At the ωB97X-D3(BJ) level, the first-order saddle point on the gas-phase ligand-exchange pathway from RhCl₃ + GeH₄ to RhHCl₂ + GeH₃Cl (singlet path, step 2 of 2) shows a Ge-Cl distance (bond that the reaction forms) of 2.50 Å and a Ge-Cl Mayer bond order (bond that the reaction forms) of 0.41. At the ωB97X-D3(BJ) level, the product adduct in the gas-phase ligand-exchange reaction of MoCl₄ with GeH₄ to give MoHCl₃ and GeH₃Cl (triplet) shows a Ge-Cl distance (bond that the reaction forms) of 2.20 Å and a Ge-Cl Mayer bond order (bond that the reaction forms) of 0.83.